* amorphous Si3N4 with NH2 and NH surface densities of 4.3 and 4.3 nm⁻², respectively, surface Si atom (bonded to 4 N; 3.6 Å below the adsorbate-free surface's top heavy atom) beside intact adsorbed ZrCp(NMe2)3, adsorption density 0.86 nm⁻²: r2SCAN+rVV10 (remark: one small patch, and a learned potential made the glass; the surface is metastable, as it has a lower form; partly dissociated, with a bond stretched by over 18%; a bond of the surface opens) length of the shortest silicon–nitrogen bond 1.73 Å, maximum bond distance r_max(Si–N) 1.78 Å